ωB97M-V//ωB97X-D3(BJ) gives the gas-phase dissociation GaFCl → GaCl + F (remark: not checked against measurements) a BDE at 0 K of 3.01 eV.

scalar-relativistic MP2 gives an isolated pair of neutral Y and W atoms (lowest electronic state found, relative to the separate atoms) (remark: not checked against measurements) a two-body interaction energy at 0.6 Å separation of 1745.1 eV, a two-body interaction energy at 0.7 Å separation of 991.4 eV, a two-body interaction energy at 0.8 Å separation of 591.5 eV, a two-body interaction energy at 0.9 Å separation of 359.2 eV and a two-body interaction energy at 1 Å separation of 220.0 eV.

r2SCAN with semicore states gives an In atom (bonded to 5 O at 2.06 to 2.15 Å) in amorphous 2:2:1 indium-gallium-zinc oxide (defect-free, quenched sample 5) (remark: such values missed their lab check, which had only other elements; a learned potential made the glass) a ¹¹⁵In quadrupole coupling C_Q (eQV_zz/h) of 187 MHz.

r2SCAN+rVV10 gives an unsupported 6-cation-layer slab model of the brookite TiO₂ (001) surface (indexed on a 9.2 × 5.4 × 5.1 Å cell, with 2 HCl taken up on each face per 50 Å² cell) (remark: not checked against measurements; sensitive to the arrangement of H) an absolute vacuum-level difference between the two surfaces of 0.00 eV and a change in ionization potential relative to the bare film (from the bulk VBM, averaged over both surfaces) of 0.69 eV.

HSE06-D3(BJ)//r2SCAN+rVV10 gives the reaction N-GaMe2* + NH3 → N-GaMe(NH2)* + CH4 (co-reactant's ligand exchange; following N-H* + GaMe3 → N-GaMe2* + CH4; the grafted Ga is bonded to one N and one NH2 of the surface) on β-Si3N4(0001) with 6.0 NH2 and 6.0 NH per nm² (1.50 nm² cell) (remark: not checked against measurements) an E_ads of the unreacted molecule (negative = bound) of -0.45 eV, an energy of reaction between isolated reactants and isolated products of -0.56 eV, a reaction energy at the most stable site found, from separated reactants to separated products of -0.85 eV, a reaction energy excluding product desorption (separated reactants to adsorbed products) of -0.74 eV and a desorption energy of the gas-phase product of 0.18 eV.

r2SCAN+rVV10 gives the etch step HBr(g) → Br (on 1 Al) + H (on 1 O) (HBr splitting its H-Br bond, starting over Al and O) on amorphous Al₂O₃ surface with 7.2 fluorine atoms per square nanometer (1.11 nm² cell) (remark: a surface atom is also pulled from its site; one patch of a glass that a learned potential made; the surface is metastable, as it has a lower form) a change in surface-normal dipole per cell with products adsorbed vs. the pre-reaction surface (outward positive) of -0.06 e Å.

ωB97M-V//PBE0-D3(BJ) gives the gas-phase reaction GeH3(OEt) → GeH3(OH) + C2H4 (remark: not checked against measurements) a one-step activation enthalpy at 298 K of 262.2 kJ mol⁻¹, a one-step activation free energy at 298 K and 1 bar of 259 kJ mol⁻¹, a one-step activation free energy at 500 K and 1 bar of 258 kJ mol⁻¹ and a one-step activation free energy at 700 K and 1 bar of 256 kJ mol⁻¹.

BEEF-vdW on rescaled rev-vdW-DF2 geometries gives substitutional C at the Al site 4.1 Å below the Al/Co-terminated CoAl(110) surface (C relaxes off the site) (remark: the same calculation in rev-vdW-DF2 missed its lab check on pure metals) a substitutional incorporation energy (C supplied by gaseous CH₄ minus 2 H₂, displaced Al going to crystalline Al) of 5.13 eV.